DFT results

When an O atom (bonded to 1 Ga and 3 Zn; 2.82 Å from the defect) at interstitial H (charge +1; as a hydroxyl; nearest metals Ga at 2.4 Å, Ga at 2.6 Å, Zn at 2.6 Å, Zn at 2.9 Å and Ga at 3.0 Å) in amorphous InGaZnO4 of low density (5.53 g/cm³) is calculated with LAK on r2SCAN geometries (remark: such values missed their lab check; a learned potential made the glass), the ¹⁷O quadrupole coupling constant (C_Q) is -2.62 MHz.